{"compound": "Sc4ZrN4", "space_group": "R-3m", "method": "r2SCANh", "theoretical E_g [eV]": 0.00}
{"compound": "CaPtZn2", "space_group": "Pnma", "method": "DFT (r2SCAN)", "theoretical E_g [eV]": 0.00}